DFT results

crystal; space group; case; theory; remark; formation energy [eV per atom]; observed
MoWS3Se; Pm; -; r2SCAN+D3(BJ); -; -0.95; -
Pt5TlAs; P4/mmm; -; MACE-MPA-0 (machine-learned potential); -; -0.14; -
AgInSeS; I212121; -; MACE-MPA-0 (machine-learned potential); -; -0.44; -
Ru2PtNiAl4; Pm; -; MACE-MPA-0 (machine-learned potential); doubtful: it relaxed to a cell whose proportions differ from the given one's by over 8%; -0.49; -
BaSrAsCl; #123; -; DFT (PBEsol); -; -1.68; -
1T-TiSSe; -; -; rev-vdW-DF2; -; -1.32; -
CdZnTe₂; #156; -; DFT (PBE); -; -0.44; -
dinickel silicide; #225; -; DFT-LDA; -; -0.45; Ni2Si (anti-PbCl2 type, low-temperature form, Pnma): formation enthalpy = -0.455 eV/atom (298 K)
CSi₅; #156; -; SevenNet-0 (machine-learned potential); -; 0.24; -
Ga₂CS; #156; -; PBE+D3(BJ); -; -0.12; -
KZn₄PO₃; #187; -; MACE-MPA-0 (machine-learned potential); -; -1.03; -
Ba₂ZrRuO₆; #225; -; DFT (PBEsol); -; -2.65; -
Hf₃ZrSe₈; #25; -; DFT (PBE); -; -1.04; -
K₂Mn₄O₉; #84; -; PBE+U; -; -1.62; -
ScY2AlO6; R3; -; DFT-LDA; -; -3.90; -
YSc₂In₂N₅; #65; -; r2SCAN meta-GGA; -; -1.21; -
TiWN₂; #187; -; PET-OMAD-S (machine-learned potential); -; -1.21; -
ZnGeN2; P3m1; -; r2SCAN+SOC; doubtful: it includes the strain energy of another functional's geometry; -0.12; -
rutile vanadium(IV) oxide; #136; -; DFT (PBE); doubtful; -2.29; formation enthalpy = -713 kJ/mol (tetragonal)
YSi2TaO8; I-4m2; -; DFT-LDA; -; -3.39; -
TaWCo₆; #187; -; MACE-MPA-0 (machine-learned potential); -; -0.14; -
CoNi₂B₃; #38; -; DFT (PBEsol); -; -0.36; -
ScHfCo₄; #216; -; DFT (PBE); doubtful: it includes the strain energy of another functional's geometry; -0.33; -
anticotunnite dicesium selenide; -; relaxed from Pnma; DFT (PBEsol); -; -1.09; -